With MACE-MPA-0 (machine-learned potential), we obtain for In₂Ga₅Bi₇ (R3m, no. 160) a lowest q = 0 optical phonon frequency ν_opt (minus sign if imaginary) of 13.78 cm⁻¹. With MACE-MPA-0+D3(BJ) (machine-learned potential), we obtain for LiCuBi₂O₂S₂ (P4̄m2, no. 115) a lowest q = 0 optical phonon frequency ν_opt (minus sign if imaginary) of 56.69 cm⁻¹. With EAM (force field), we obtain for Pt₃AgNi₄ (P2/m, no. 10) a lowest q = 0 optical phonon frequency ν_opt (minus sign if imaginary) of 64.60 cm⁻¹. With MACE-MPA-0 (machine-learned potential), we obtain for Ti₄Ni₃ (P6/mmm, no. 191) a lowest q = 0 optical phonon frequency ν_opt (minus sign if imaginary) of 126.4 cm⁻¹. With PET-OMat-S (machine-learned potential), we obtain for CdGe₄Se₅ (I4/mmm, no. 139) a lowest q = 0 optical phonon frequency ν_opt (minus sign if imaginary) of -101.8 cm⁻¹. Calculations on AgCuCoSn (Pmmm) (+3% shear strain between [010] and [100]) with r2SCAN yield a lowest q = 0 optical phonon frequency ν_opt (minus sign if imaginary) of 72.79 cm⁻¹. Calculations on PtCo₃Ni (R3m, no. 160) with EAM (force field) yield a lowest q = 0 optical phonon frequency ν_opt (minus sign if imaginary) of 56.52 cm⁻¹. Calculations on Ti₂CoAl (I4/mmm, no. 139) with PET-OMat-S (machine-learned potential) yield a lowest q = 0 optical phonon frequency ν_opt (minus sign if imaginary) of 172.9 cm⁻¹.